Calculated properties

According to PET-MAD-S 1.6 (machine-learned potential), wurtzite carborundum has an energy relative to the R3m structure of 10.47 meV/atom.